[r2SCAN ΔSCF on r2SCAN+rVV10 geometries] amorphous SiO2 with 4.1 OH per nm², N atom (in a molecule with no bond to the surface; bonded to 3 H; accepting an H bond from O, donating an H bond to O) of intact adsorbed NH3, coverage 0.69 per nm² (remark: not checked against measurements; one small patch, and a learned potential made the glass; the surface is metastable, as it has a lower form): ΔBE(N 1s) vs. gas-phase NH₃ (reference N bonded to 3 H) = 0.14 eV, initial-state component of the N 1s binding energy shift with respect to N coordinated by 3 H atoms in gaseous NH₃ = 1.32 eV, final-state contribution to the N 1s core-level shift relative to N bonded to 3 H in gas-phase NH₃ = -1.18 eV